Within r2SCAN, a neutral N vacancy (site 1 of 3) in Hf6CN5 (space group P2/m) (24-atom cell, from the pure elements) (remark: doubtful) is found to have a defect formation energy of 3.69 eV.
A neutral Pd antisite on the Zn site (next to 4 Pd and 4 Zn) in TiPdZn₂ (space group F4̄3m) (supercell size: 32 atoms, reference: pure elements) was studied in PET-MAD-S 1.6 (machine-learned potential), where its defect formation energy equals -0.08 eV.
The neutral Pt vacancy (5-fold site) in Sr₂Pt₃AuGe₄ (space group P4̄m2) (supercell size: 30 atoms, reference: pure elements) was studied in PBEsol, where its defect formation energy equals 2.25 eV.
Within r2SCAN+D3(BJ), the neutral O vacancy (site 2 of 6) in Al₄GeSiO₁₀ (space group Amm2) (supercell size: 48 atoms, reference: pure elements) (remark: doubtful: it includes the strain energy of another functional's geometry) is found to have a defect formation energy of 7.23 eV.
Within PBEsol, the neutral S vacancy (4-fold site) in MgTa₂S₄ (space group Imm2) (supercell size: 35 atoms, reference: pure elements) is found to have a defect formation energy of 3.63 eV.
Within HSE06, the neutral Cu vacancy in VCuGa₂ (space group P4/mmm) (supercell size: 32 atoms, reference: pure elements) (remark: doubtful: it includes the strain energy of another functional's geometry) is found to have a defect formation energy of 1.04 eV.
A neutral Mo vacancy (site 4 of 4) in Ta3Mo5 (space group I4mm) (32-atom cell, Mo-rich) was studied in r2SCAN, where its defect formation energy equals 4.18 eV.
The neutral C vacancy (site 3 of 4) in ZrTi₅C₆ (space group P4/mmm) (supercell size: 48 atoms, reference: pure elements) was studied in PBEsol, where its defect formation energy equals 0.42 eV.
A neutral C interstitial in Mo2CrIr5 (space group Amm2) (32-atom cell, from the pure elements) was studied in PBEsol, where its defect formation energy equals 1.59 eV.
Within r2SCAN, the neutral Ti vacancy (5-fold site) in BaTi₂AlO₆ (space group Cm) (supercell size: 30 atoms, reference: pure elements) is found to have a defect formation energy of 5.27 eV.
The neutral W vacancy (site 2 of 2) in VW₂TaS₈ (space group P3m1) (supercell size: 36 atoms, reference: pure elements) was studied in rVV10, where its defect formation energy equals 5.01 eV.
Within PBEsol+D3(BJ), a neutral N vacancy (site 2 of 2) in In6N2PAs3 (space group P1) (24-atom cell, from the pure elements) (remark: doubtful: it includes the strain energy of another functional's geometry) is found to have a defect formation energy of 0.90 eV.
Within SevenNet-0 (machine-learned potential), the neutral As vacancy (5-fold site) in HfZrGe₂As₂ (space group P4mm) (supercell size: 24 atoms, reference: pure elements) is found to have a defect formation energy of 1.99 eV.
Within HSE06, the neutral As vacancy (site 5 of 5) in In₄Ga₂PAs₅ (space group Pmm2) (supercell size: 24 atoms, reference: pure elements) (remark: doubtful: it includes the strain energy of another functional's geometry) is found to have a defect formation energy of 2.83 eV.
The neutral Ca vacancy in BaCaPt₂Ga₂ (space group P3̄m1) (supercell size: 24 atoms, reference: pure elements) was studied in r2SCAN, where its defect formation energy equals 2.96 eV.
The neutral Te self-interstitial in Cd₂SeTe (space group P4̄m2) (supercell size: 32 atoms, reference: pure elements) was studied in r2SCAN, where its defect formation energy equals 1.62 eV.
The neutral Pd vacancy (site 4 of 7) in Pd₁₄CuBi (space group Amm2) (supercell size: 32 atoms, reference: pure elements) was studied in PBEsol, where its defect formation energy equals 1.51 eV.
Within PBEsol, a neutral Si antisite on the Br site in a sheet of Ac₂SiBr₂ (supercell size: 35 atoms, reference: pure elements) is found to have a defect formation energy of 3.06 eV.
A neutral Al antisite on the As site (site 1 of 3) in Ga₂Al₄As₃Sb₃ (space group Pm) (supercell size: 24 atoms, reference: pure elements) was studied in r2SCAN+D3(BJ)-ATM (remark: doubtful), where its defect formation energy equals 2.52 eV.
A neutral Sc antisite on the Ir site (site 1 of 3) in Sr₂ScIr₄Ge₃ (space group P4̄m2) (supercell size: 30 atoms, reference: pure elements) was studied in PBEsol, where its defect formation energy equals 0.40 eV.
Within PET-OMat-S (machine-learned potential), the neutral Mg self-interstitial in Mg₂Pb₅Se₇ (space group P1̄) (supercell size: 28 atoms, reference: pure elements) is found to have a defect formation energy of 0.54 eV.
A neutral Nb-on-As antisite in Nb5SiAs2 (space group C2/c) (32-atom cell, from the pure elements) was studied in rev-vdW-DF2 (remark: doubtful: it includes the strain energy of another functional's geometry), where its defect formation energy equals 2.42 eV.
Within r2SCAN+rVV10, the neutral In vacancy in Hf₄InTe₈ (space group R3̄m) (supercell size: 52 atoms, reference: pure elements) is found to have a defect formation energy of -0.27 eV.
A neutral V-on-Au antisite in V3Au2 (space group I4/mmm) (25-atom cell, Au-rich) was studied in r2SCAN (remark: doubtful), where its defect formation energy equals 0.57 eV.
The neutral K vacancy in RbKCaH₄ (space group I4mm) (supercell size: 35 atoms, reference: pure elements) was studied in AM05 (remark: doubtful: it includes the strain energy of another functional's geometry), where its defect formation energy equals 3.28 eV.
Within r2SCAN+rVV10, a neutral Fe-on-Pt antisite (next to 8 Fe and 4 Pt) in Fe5Pt3 (space group Cmmm) (32-atom cell, Pt-rich) is found to have a defect formation energy of 1.14 eV.
The neutral N vacancy (4-fold site) in ScAlN₂ (space group Pmc2₁) (supercell size: 32 atoms, reference: pure elements) was studied in PBEsol, where its defect formation energy equals 4.05 eV.
Within PBEsol+D3, a neutral Li interstitial in CuIn5Se8 (space group C2) (28-atom cell, from the pure elements) (remark: doubtful: it includes the strain energy of another functional's geometry) is found to have a defect formation energy of -0.80 eV.
The neutral S self-interstitial in Hf₂Zr₂VS₁₀ (space group C2/m) (supercell size: 30 atoms, reference: pure elements) was studied in HSE06+D3(BJ) (remark: doubtful: it includes the strain energy of another functional's geometry), where its defect formation energy equals 0.97 eV.
A neutral Sn vacancy (site 5 of 7) in Sn7Si9 (space group Cm) (48-atom cell, Si-rich) was studied in r2SCAN (remark: doubtful: a label or description may not fit the structure that was computed), where its defect formation energy equals 0.98 eV.
A neutral La vacancy in LaRh2GaGe (space group I4mm) (25-atom cell, from the pure elements) was studied in r2SCAN, where its defect formation energy equals 4.17 eV.
A neutral Hf vacancy in Hf2Pt9Bi (space group P4/mmm) (24-atom cell, from the pure elements) was studied in r2SCAN+SOC (remark: doubtful: it includes the strain energy of another functional's geometry), where its defect formation energy equals 4.70 eV.